First-principles data

According to r²SCAN, a single Cl atom inserted into amorphous Ti37Al27C36 (in one cell, at the highest saddle of the easiest endless path, with nearby atoms Al 2.13, Al 2.28, Ti 2.35 Å away) (remark: a learned potential made the glass; no mode is imaginary here, as the unstable one also moves the host) has a vibrational frequency of Cl in the fixed host (lowest of three modes) of 115 cm⁻¹, a vibrational frequency of Cl in the fixed host (middle of three modes) of 256 cm⁻¹ and a vibrational frequency of Cl in the fixed host (highest of three modes) of 390 cm⁻¹.